| crystal | system | method | remark | quadrupole coupling C_Q of ¹⁷O [MHz] |
|---|---|---|---|---|
| amorphous InGaZnO4 | O atom (bonded to 1 In, 1 Ga and 1 Zn; to 1 In, 1 Ga and 2 Zn without the defect; 2.19 Å from the defect) at an O vacancy (charge +2; the missing O was bonded to 1 In, 1 Ga and 1 Zn; nearest metals Zn at 2.0 Å, Ga at 2.3 Å, In at 2.5 Å, Ga at 3.1 Å and Ga at 3.3 Å) | LAK on r2SCAN geometries | such values missed their lab check; a learned potential made the glass | 3.80 |